DFT results

the reaction Al(CH3CH(CH2)CH3)2(Cp)* → Al(CH3CH(CH2)CH3)2* + (Cp)* on Al-terminated Ni2Al3(10-11)
functional: r²SCAN+rVV10//rev-vdW-DF2
remark: the same calculation in rev-vdW-DF2 missed its lab check
E$_{TS}$ − E(gas-phase reactant): -1.81 eV